| compound | system | theory | remark | adiabatic ionization energy [eV] | vertical electron affinity [eV] | adiabatic electron affinity [eV] | anion vertical detachment energy [eV] |
|---|---|---|---|---|---|---|---|
| gaseous Mo(OEt) | name: ethoxomolybdenum | r²SCAN-D4//ωB97X-D3(BJ) | not checked against measurements | 7.05 | 0.43 | 0.48 | 0.50 |